Calculations on La_{Al}-La_{Al} in alpha-Al2O3 [R-3c, rhombohedral] (in its lowest form at each charge) with HSE (remark: the supercell may bias an open shell's anisotropy; not checked against measurements) yield a (+1/0) charge transition level above the VBM at -1.5% hydrostatic volume change of 1.093 eV, a (+1/0) charge transition level above the VBM at +1.5% hydrostatic volume change of 1.094 eV, a thermodynamic transition level ε(+1/0) relative to the valence band maximum under -2% biaxial strain in the (001) plane of 1.165 eV, a thermodynamic transition level ε(+1/0) relative to the valence band maximum under +2% biaxial strain in the (001) plane of 0.827 eV, a Fermi level above EV at which the stable charge state changes between +1 and 0, for the lowest-energy defect orientation at -1% strain under uniaxial stress along [100] of 1.121 eV and a Fermi level above EV at which the stable charge state changes between +1 and 0, for the lowest-energy defect orientation at +1% strain under uniaxial stress along [100] of 1.070 eV. With HSE, we obtain for Li_{i}-Be_{Ga} in monoclinic Ga2O3 (in its lowest form at each charge) (remark: the supercell may bias an open shell's anisotropy; not checked against measurements) a (+1/0) charge transition level above the VBM at -1.5% hydrostatic volume change of 0.515 eV, a (+1/0) charge transition level above the VBM at +1.5% hydrostatic volume change of 0.542 eV, a thermodynamic transition level ε(+1/0) relative to the valence band maximum under -2% biaxial strain in the (001) plane of 0.587 eV, a thermodynamic transition level ε(+1/0) relative to the valence band maximum under +2% biaxial strain in the (001) plane of 0.401 eV, an ε(+1/0) − E_VBM under [100] uniaxial stress at -1% strain of 0.546 eV and an ε(+1/0) − E_VBM under [100] uniaxial stress at +1% strain of 0.513 eV. Calculations on In on Hf's site next to Nb on Hf's site in monoclinic HfO2 [P21/c] (in its lowest form at each charge) with HSE (remark: the supercell may bias an open shell's anisotropy; not checked against measurements) yield a (+1/0) charge transition level above the VBM at -1.5% hydrostatic volume change of 0.398 eV, a (+1/0) charge transition level above the VBM at +1.5% hydrostatic volume change of 0.418 eV, a thermodynamic transition level ε(+1/0) relative to the valence band maximum under -2% biaxial strain in the (001) plane of 0.441 eV, a thermodynamic transition level ε(+1/0) relative to the valence band maximum under +2% biaxial strain in the (001) plane of 0.415 eV, an ε(+1/0) − E_VBM under [100] uniaxial stress at -1% strain of 0.415 eV and an ε(+1/0) − E_VBM under [100] uniaxial stress at +1% strain of 0.391 eV. Calculations on Si_{As}-Si_{As} in GaAs (in its lowest form at each charge) with HSE yield a (0/-1) charge transition level above the VBM at -1.5% hydrostatic volume change of 0.095 eV, a (0/-1) charge transition level above the VBM at +1.5% hydrostatic volume change of 0.091 eV, a (0/-1) transition level above the valence band maximum under -2% biaxial (001) in-plane strain, for the lowest-energy orientation of 0.102 eV, a (0/-1) transition level above the valence band maximum under +2% biaxial (001) in-plane strain, for the lowest-energy orientation of 0.010 eV, a Fermi level above EV at which the stable charge state changes between 0 and -1, for the lowest-energy defect orientation at -1% strain under uniaxial stress along [110] of 0.092 eV and a Fermi level above EV at which the stable charge state changes between 0 and -1, for the lowest-energy defect orientation at +1% strain under uniaxial stress along [110] of 0.077 eV. With HSE, we obtain for N_{i}-Al_{Ga} in GaN (in its lowest form at each charge) (remark: not checked against measurements) a (0/-1) charge transition level above the VBM at -1.5% hydrostatic volume change of 2.407 eV, a (0/-1) charge transition level above the VBM at +1.5% hydrostatic volume change of 2.390 eV, a thermodynamic transition level ε(0/-1) relative to the valence band maximum under -2% biaxial strain in the (001) plane of 2.498 eV, a Fermi level above EV at which the stable charge state changes between 0 and -1, for the lowest-energy defect orientation at -1% strain under uniaxial stress along [100] of 2.382 eV and a Fermi level above EV at which the stable charge state changes between 0 and -1, for the lowest-energy defect orientation at +1% strain under uniaxial stress along [100] of 2.347 eV. Calculations on Ti_{Al}-Be_{Al} in AlN (in its lowest form at each charge) with HSE (remark: not checked against measurements) yield a (0/-1) charge transition level above the VBM at -1.5% hydrostatic volume change of 4.096 eV, a (0/-1) charge transition level above the VBM at +1.5% hydrostatic volume change of 4.001 eV, a thermodynamic transition level ε(0/-1) relative to the valence band maximum under -2% biaxial strain in the (001) plane of 4.397 eV, a thermodynamic transition level ε(0/-1) relative to the valence band maximum under +2% biaxial strain in the (001) plane of 3.691 eV, a Fermi level above EV at which the stable charge state changes between 0 and -1, for the lowest-energy defect orientation at -1% strain under uniaxial stress along [100] of 4.106 eV and a Fermi level above EV at which the stable charge state changes between 0 and -1, for the lowest-energy defect orientation at +1% strain under uniaxial stress along [100] of 3.980 eV. Calculations on Se on Si's site next to a vacancy of Si in diamond cubic Si [Fd-3m] (in its lowest form at each charge) with HSE (remark: the spin is unsure) yield a (0/-1) charge transition level above the VBM at -1.5% hydrostatic volume change of 0.986 eV, a (0/-1) charge transition level above the VBM at +1.5% hydrostatic volume change of 1.077 eV, a (0/-1) transition level above the valence band maximum under -2% biaxial (001) in-plane strain, for the lowest-energy orientation of 0.759 eV, a Fermi level above EV at which the stable charge state changes between 0 and -1, for the lowest-energy defect orientation at -1% strain under uniaxial stress along [110] of 0.883 eV and a Fermi level above EV at which the stable charge state changes between 0 and -1, for the lowest-energy defect orientation at +1% strain under uniaxial stress along [110] of 1.005 eV. With HSE, we obtain for Sr_{La}-F_{O} in rhombohedral perovskite LaAlO3 (in its lowest form at each charge) (remark: rough, as the host's stress is far from linear; the supercell may bias an open shell's anisotropy; depends on the cell's size; not checked against measurements) a (+1/0) charge transition level above the VBM at -1.5% hydrostatic volume change of 0.081 eV and a (+1/0) charge transition level above the VBM at +1.5% hydrostatic volume change of 0.104 eV.